Simulation summary

Compound & Symmetry & Case & Functional & Remark & Result \\
\hline
Mo2V2S3Se5 & Pm & - & DFT (LDA) & - & density of states within about 0.4 eV of the Fermi level 0.549 states/eV per atom \\
Rh-Co-Al compound Rh$_{5}$CoAl$_{4}$ & - & (110)-cut slab, ~8 Å thick & DFT-HSE06 & - & density of states within about 0.2 eV of the Fermi level 0.319 states/eV per atom; spin polarisation near the Fermi level -3.49 %; largest spin moment on one atom 2.499 μB \\
Y-Ag compound YAg$_{8}$ & I4/mmm & (100) face, slab thickness = 8.8 Å & DFT-r2SCAN & - & surface energy 1.0 J/m2 \\
Au-Sn compound AuSn$_{3}$ & C2 & neutral vacant gold site (site 3 of 3), supercell of 32 atoms, under tin-rich conditions & DFT-HSE06 & doubtful: it includes the strain energy of another functional's geometry & formation energy 0.7 eV \\